Crystal	Space group	Case	Method	Remark	Result
monoclinic HfO₂(1̄11), bare	-	reaction AlMe2Cl → AlMeCl* + Me* (dissociative adsorption), lateral cell size 1.31 nm²	r²SCAN+rVV10	-	calculated gap of the thin slab with its surface states (before the step) 4.52 eV
the aqueous cleavage of the Si-Si bond of Si(OH)3-SiH2CH3 (a cluster model of carbon-doped silicon) by HF	-	3 further explicit waters, etchant at 1 mol/L, associative path	ωB97M-V/SMD//B3LYP-D4	this method missed its lab check	Gibbs energy barrier at 25 °C (largest rise from the reactants or any minimum reached first) 102.5 kJ/mol; log10 of the Eyring rate per bond in s⁻¹ (25 °C, 1 mol/L of etchant) -5.2; log10 of the second-order Eyring rate constant per bond in L mol⁻¹ s⁻¹ (25 °C, dilute limit) -5.2
zinc-blende GaAs	F-43m	Se on As's site next to a vacancy of Ga, charge 0, spin 1, about Cs symmetry, nucleus: Ga with 4 As at 2.46 to 2.48 Å, 4.52 Å from the atom with the most spin, mean of 2 alike	DD-PBE0 on HSE06 geometries	the ground state is unsure; the isotropic part lacks core polarization	isotropic ⁶⁹Ga hyperfine coupling a 17.1 MHz; axial ⁶⁹Ga hyperfine coupling b (A∥ = a + 2b) 4.42 MHz
α-quartz SiO2(0001) with 9.7 geminal silanols per nm², after adding 5.6 HCl per nm²	-	one impact of a neutral 25 eV Ar atom, incident along the normal, on a line that passes 1.41 Å from Cl 2.6 Å above the top and 1.92 Å from H 2.7 Å above the top, slab at 0 K, at the moment of the greatest force on the projectile	r²SCAN molecular dynamics	the total energy wasn't well conserved; one trajectory, not a mean	kinetic energy of the projectile 17.08 eV